Q: What does DFT-PBEsol give for a BaPtZn₃(100) slab [I4mm, no. 107] (8.8 Å film) (remark: doubtful: the cells may differ in a second way, such as a distortion that only some of them made, so their differences needn't come from the stated change)?
A: The electron work function is 2.6 eV.

Q: What does HSE03 give for an Al₂AuGaLa(100) slab [Imm2, no. 44] (4.3 Å film) (remark: doubtful: it includes the strain energy of another functional's geometry)?
A: The γ_surf is 1.2 J/m².

Q: What does HSEsol give for a Li₆O₆U(101̄1) slab [R3̄m, no. 166] (5.2 Å film)?
A: The theoretical band gap Eg is 4.2 eV.

Q: What does r2SCAN+D3(BJ) give for AuCu₄ [C2/m, no. 12]?
A: The average DOS within approximately ±0.4 eV of the Fermi level is 0.271 states/eV per atom.

Q: What does BEEF-vdW give for CoLaNiP₂ [I4̄m2, no. 119] (remark: doubtful: it includes the strain energy of another functional's geometry)?
A: The E_form is -0.9 eV/atom.

Task: estimate the DFT (LDA) result for the neutral V_{Rh} defect in Al₃FeRh₂ [P4/mmm, no. 123] (24-atom cell, from the pure elements) (remark: doubtful: it includes the strain energy of another functional's geometry).
Answer: E_f 2.4 eV

Task: estimate the DFT (LDA) result for a GeNi₂Si(010) slab [Pmc2₁, no. 26] (5.6 Å film).
Answer: average DOS within approximately ±0.2 eV of the Fermi level 0.641 states/eV per atom

Q: What does optB88-vdW give for a Ge₂PtZr₂(100) slab [P4/mbm, no. 127] (13.1 Å film)?
A: The electron work function is 3.7 eV.

Q: What does DFT-r2SCAN give for the Bi_{S} defect (site 2 of 3) in Ag₃PS₄ [Pmn2₁, no. 31] (1 in 16)?
A: The lattice parameter a is 7.712 Å, the lattice parameter b is 6.794 Å, the unit-cell edge length c is 6.701 Å, the average distance from the dopant site to its nearest neighbor is 2.624 Å and the atomic volume change ΔΩ/Ω0 is 2.214 %.

Q: What does DFT-r2SCAN give for a neutral O vacancy (next to 1 Cu and 2 Si) in CuGaSi2O6 [R3] (40-atom cell)?
A: The theoretical largest energy gap near the Fermi level is 1.187 eV and the theoretical electronic gap between occupied and empty levels is 1.187 eV.

Q: What does MS-PBEl give for the Ga_{Hg} defect in GeHgTe [P3m1, no. 156] (25% Ga)?
A: The average DOS within approximately ±0.4 eV of the Fermi level is 0.340 states/eV per atom.

Task: estimate the WC result for the In_{Au} defect (next to 10 Au and 2 Ni) in Au₇Ni [Fm3̄m, no. 225] (1 in 28).
Answer: average DOS within approximately ±0.4 eV of the Fermi level 0.453 states/eV per atom